Computed values

crystal & system & theory & remark & Ru 3d5/2 XPS peak position on a Fermi-referenced binding-energy scale calibrated with one measured line [eV] & Ru 3d5/2 chemical shift referenced to the substrate's own Ru 3d5/2 line [eV] & Ru 3d5/2 initial-state shift vs. the substrate line [eV] & Ru 3d5/2 final-state shift vs. the substrate line [eV] \\
\hline
H-covered Ru(0001) (θ = 1 ML, fcc sites) & surface Ru atom (bonded to 2 H and 9 Ru; level with the adsorbate-free surface's top heavy atom; one of 2 alike) beside reacted CF2 (turned into CHF2 (with H from the slab, on Ru)), surface concentration Γ = 0.99 nm⁻² & r2SCAN ΔSCF on r2SCAN+rVV10 geometries & its lab check passed, but had no case like this; other products may be lower & 279.71 & -0.28 & -0.22 & -0.06 \\